{"compound": "manganese aluminum (MnAl)", "space_group": "No. 123", "system": "under an applied pressure of 5 GPa", "method": "r2SCAN", "remark": "doubtful", "volume [Å³ per atom]": 13.2}
{"compound": "Mg2HfZr7Zn2", "space_group": "No. 107", "method": "HSEsol", "volume [Å³ per atom]": 21.4}
{"compound": "LaLiBi2", "space_group": "No. 129", "method": "r2SCAN+SOC", "volume [Å³ per atom]": 28.7}
{"compound": "Ti2Si", "space_group": "No. 194", "method": "MS1", "volume [Å³ per atom]": 15.1}